Calculated properties

(101) surface of α-cristobalite SiO2 with a single-silanol density of 4.9 nm⁻², etch step (*O)2SiF2 + PF3(g) → (*O)SiF3 + *OPF2 (PF3 breaking the Si-O back bond; once the site has reacted with 1 HF), 1.63 nm² cell / r²SCAN+rVV10 / bond length d_Si–F in the product for the bond formed in the reaction 1.57 angstrom / bond length d_O–P in the product for the bond formed in the reaction 1.62 angstrom
reaction Ru(C2H5)Cp(CO)2(g) + 16 N2O(g) → Ru(s) + 9 CO2(g) + 5 H2(g) + 16 N2(g) / RPBE//rev-vdW-DF2 (remark: this method missed its lab check, putting depositions too far uphill) / ΔE_rxn (electronic) -38.02 eV / free energy change of the reaction at 200 °C, 1 bar of each gas -48.06 eV / free energy change of the reaction at 300 °C, 1 bar of each gas -49.83 eV / free energy change of the reaction at 400 °C, 1 bar of each gas -51.63 eV
coincidence interface of C54 TiSi2(001) with Ti-terminated TiN(111), matched at 7:19 surface cells, rotated by 4.2°, TiN strained by -3.1% and -3.6%, with a the shortest axis and c the longest / RPBE (remark: the same calculation in r2SCAN missed its lab check; an idealized interface; the partner is strained, as a thick film wouldn't be; the interface was relaxed in a higher electronic state; its electronic or magnetic state is unsure) / W_ad 3.44 J/m2
tetragonal (P42/nmc) ZrO2:Ca with Ca at a cation-site fraction of 3.12% and compensating V_O at an O-site fraction of 1.56%, stress-free, one quasi-random Zr31CaO63 cell / HSE (remark: not checked against measurements) / shortest edge length of the pseudo-cubic unit cell 5.085 angstrom / middle pseudocubic lattice parameter 5.085 angstrom / longest pseudocubic lattice parameter 5.191 angstrom